1. (0001) hexagonal close-packed La surface, slab thickness = 8.9 Å: DFT (PBEsol) E_vac − E_F 3.21 eV; vs expt.: La (α, hexagonal, P63/mmc): work function = 3.5 eV